Computed values

AgO6TaW (Ima2) by HSE06 -> formation enthalpy -2.1 eV atom⁻¹
ScSe8Zr4 (R-3m) by r2SCAN -> formation enthalpy -1.7 eV atom⁻¹